Simulation summary

Calculations on the reaction O-[C3H9Si]* + MoOF4 → O-MoOF3* + [C3H9Si]F at a full inhibitor layer of (dimethylamino)trimethylsilane (bound by SiMe3(NMe2) + H* → SiC3H9* + C2H7N; 2.8 per nm²) on amorphous SiO$_2$ with 4.1×10¹⁴ OH/cm² (surface cell area 1.45 nm², p = 10 Pa) with transition-state theory on rev-vdW-DF2//r2SCAN+rVV10 (remark: not checked against measurements; an unconfirmed saddle; one patch of a glass that a learned potential made; the separated products may be too high; the slab has a lower form; with estimated vibrations) yield a log10 of the net rate per site in s⁻¹ at 250 °C, ignoring competing reactions of -9.7, a log10 of the net rate per site in s⁻¹ at 400 °C, ignoring competing reactions of -7.7 and a log10 of the net rate per site in s⁻¹ at 550 °C, ignoring competing reactions of -6.4.